Within r2SCAN, the cesium indium gallium hydride Cs2InGaH4 in P2_1/m is found to have a r2SCAN electronic dielectric constant of 5.83.